With PET-MAD-S 1.6 (machine-learned potential), we obtain for Nb$_{5}$C$_{2}$N$_{3}$ in R-3m, #166 (+1% biaxial strain in the (10-10) plane, other dimensions held) a strain energy of 4.226 meV per atom and a mean in-plane stress (negative in compression) of 6.058 GPa. With MACE-MPA-0 (machine-learned potential), we obtain for Zr2VRu3Si3 in Amm2 (+2.4% biaxial strain in the (001) plane, other dimensions held) a strain energy of 22.78 meV per atom and a mean in-plane stress (negative in compression) of 9.306 GPa. Calculations on Co3Zn2O8 in P63mc (-1% biaxial strain in the (0001) plane) with SevenNet-0+D3(BJ) (machine-learned potential) yield a strain energy of 1.182 meV per atom and a mean in-plane stress (negative in compression) of -1.974 GPa. With PBEsol+D3, we obtain for PbSiGe$_{6}$ in Amm2, #38 (+0.8% uniaxial strain along [010]) a strain energy of 0.489 meV per atom and a uniaxial stress (tension positive) of 0.754 GPa. Calculations on Nb$_{3}$V$_{3}$Sn$_{2}$ in R32, #155 (+1.6% biaxial strain in the (0001) plane, other dimensions held) with MACE-MPA-0 (machine-learned potential) yield a strain energy of 7.879 meV per atom and a mean in-plane stress (negative in compression) of 4.324 GPa. With SevenNet-l3i5 (machine-learned potential), we obtain for Al$_{2}$CS in R-3m, #166 (+1% uniaxial strain along [1-100]) a strain energy of 0.770 meV per atom and a uniaxial stress (tension positive) of 1.990 GPa. Calculations on Cu (copper) in Fm-3m, #225 (+2% biaxial strain in the (001) plane) with EAM (force field) yield a strain energy of 2.659 meV per atom and a mean in-plane stress (negative in compression) of 1.660 GPa. With LDA, we obtain for a sheet of BN (-2.4% uniaxial strain along a shortest lattice vector) a strain energy of 14.84 meV per atom and a uniaxial membrane stress (negative in compression) of -7.179 N/m. With LDA, we obtain for TiO2(B) in C2/m (+1.5% biaxial strain in the (001) plane) a strain energy of 6.079 meV per atom and a mean in-plane stress (negative in compression) of 5.611 GPa. With PBE+D3(BJ), we obtain for Hf$_{2}$TiSe$_{6}$ in P-3m1, #164 (+0.8% biaxial strain in the (11-20) plane) a strain energy of 0.664 meV per atom and a mean in-plane stress (negative in compression) of 0.665 GPa. Calculations on ordered InP$_{0.5}$As$_{0.5}$ in R3m, #160 (+2.4% biaxial strain in the (0001) plane) with GGA-PBEsol (remark: doubtful: it includes the strain energy of another functional's geometry) yield a strain energy of 25.54 meV per atom. With GGA-PBEsol, we obtain for GeTiO$_{4}$ in P312, #149 (+1% biaxial strain in the (0001) plane, other dimensions held) a strain energy of -0.043 meV per atom and a mean in-plane stress (negative in compression) of 0.270 GPa. Calculations on In (indium) in I4/mmm, #139 (+3.6% biaxial strain in the (001) plane) with GGA-PBE (remark: doubtful) yield a strain energy of 8.495 meV per atom. With PET-OMat-S (machine-learned potential), we obtain for MgAl in R-3m, #166 (-2% uniaxial strain along [1-100]) a strain energy of 1.941 meV per atom and a uniaxial stress (tension positive) of -1.645 GPa. Calculations on ordered CdW$_{0.5}$Mo$_{0.5}$O$_{4}$ in P2, #3 (+2.4% uniaxial strain along [001], other dimensions held) with MACE-MPA-0 (machine-learned potential) yield a strain energy of 4.475 meV per atom and a uniaxial stress (tension positive) of 4.464 GPa. With CHGNet 0.3.0 (machine-learned potential), we obtain for Ta$_{4}$MoC$_{5}$ in R-3m, #166 (+1.5% biaxial strain in the (10-10) plane, other dimensions held) a strain energy of 8.446 meV per atom and a mean in-plane stress (negative in compression) of 7.596 GPa. Calculations on ordered AlAs$_{0.5}$Sb$_{0.5}$ in R3m, #160 (+0.8% biaxial strain in the (10-10) plane) with GGA-PBE yield a strain energy of 1.258 meV per atom and a mean in-plane stress (negative in compression) of 0.938 GPa. Calculations on an atomically thin sheet of TiSSe (+3% uniaxial strain in its plane, at right angles to a shortest lattice vector, other dimensions held) with CHGNet 0.3.0 (machine-learned potential) yield a strain energy of 2.862 meV per atom and a uniaxial membrane stress (negative in compression) of 0.838 N/m. Calculations on ordered Ga$_{0.5}$Al$_{1.5}$O$_{3}$ in R3, #146 (-1.5% biaxial strain in the (11-20) plane) with GGA-PBEsol yield a strain energy of 6.337 meV per atom and a mean in-plane stress (negative in compression) of -7.459 GPa. Calculations on ordered Hg$_{0.25}$Zn$_{0.75}$Te in P3m1, #156 (+1.5% biaxial strain in the (11-20) plane) with PET-MAD-S 1.6 (machine-learned potential) yield a strain energy of 3.687 meV per atom and a mean in-plane stress (negative in compression) of 1.258 GPa. Calculations on CuAu-ordered Ga$_{0.5}$In$_{0.5}$P (+0.8% biaxial strain in the (001) plane) with PET-OMat-S (machine-learned potential) yield a strain energy of 0.937 meV per atom and a mean in-plane stress (negative in compression) of 0.791 GPa. With PET-OMAD-S (machine-learned potential), we obtain for Ag$_{2}$Cu$_{2}$Al in R3m, #160 (-0.8% biaxial strain in the (0001) plane) a strain energy of 0.961 meV per atom and a mean in-plane stress (negative in compression) of -1.377 GPa. With PET-OMAD-S (machine-learned potential), we obtain for GaAlP2 in P-4m2 (+2% biaxial strain in the (001) plane, other dimensions held) a strain energy of 8.766 meV per atom and a mean in-plane stress (negative in compression) of 3.329 GPa. With TPSS, we obtain for tetragonal lead titanate (-3.6% biaxial strain in the (001) plane) a strain energy of 15.59 meV per atom and a mean in-plane stress (negative in compression) of -4.288 GPa. With PET-MAD-S 1.6+D3(BJ) (machine-learned potential), we obtain for Na$_{3}$Ba$_{3}$BiP$_{2}$ in P-6, #174 (+1.8% shear strain between [0001] and [11-20]) a strain energy of 0.848 meV per atom and a shear stress τ of 0.486 GPa. With MEAM (force field), we obtain for C14 Laves phase NbFe$_{2}$ (+2.25% shear strain between [0001] and [1-100]) a strain energy of 1.287 meV per atom and a shear stress τ of 1.347 GPa. Calculations on SnGeSi$_{12}$ in R3m, #160 (-0.75% biaxial strain in the (0001) plane) with GGA-PBEsol yield a strain energy of 1.487 meV per atom and a mean in-plane stress (negative in compression) of -1.495 GPa. Calculations on scheelite calcium tungstate (-2% biaxial strain in the (001) plane) with GGA-PBE (remark: doubtful) yield a strain energy of 5.874 meV per atom. Calculations on In$_{7}$P$_{5}$As$_{2}$ in R3m, #160 (+0.5% biaxial strain in the (0001) plane) with SevenNet-0 (machine-learned potential) yield a strain energy of 0.463 meV per atom and a mean in-plane stress (negative in compression) of 0.536 GPa. With CHGNet 0.3.0 (machine-learned potential), we obtain for CuGaS$_{2}$ (copper gallium sulfide) in P4/mmm, #123 (+3% uniaxial strain along [001]) a strain energy of 6.215 meV per atom and a uniaxial stress (tension positive) of 3.721 GPa. With GGA-PBEsol, we obtain for In2GaAlN4 in P21 (+4.5% shear strain between [100] and [010]) a strain energy of 5.574 meV per atom and a shear stress τ of 3.048 GPa. With PET-OMAD-S+D3(BJ) (machine-learned potential), we obtain for BiSbSe$_{2}$Te in R3m, #160 (-1% uniaxial strain along [1-100]) a strain energy of 0.483 meV per atom and a uniaxial stress (tension positive) of -0.568 GPa.